Calculated properties

PW91 run on Ba2InBi in No. 38 finished: average DOS within approximately ±0.2 eV of the Fermi level = 0.632 states/eV per atom, average electron speed at the Fermi level = 3.114 10⁵ m/s
PBE run on Al2Cd(100) slab in No. 139, film 7.6 angstroms in thickness finished: average DOS within approximately ±0.2 eV of the Fermi level = 0.386 states/eV per atom
rVV10 run on romarchite (SnO) finished: average DOS within approximately ±0.2 eV of the Fermi level = 0.035 states/eV per atom
PBEsol run on L11 NiCu(11-20) slab, film 7.4 angstroms in thickness finished: average DOS within approximately ±0.2 eV of the Fermi level = 1.207 states/eV per atom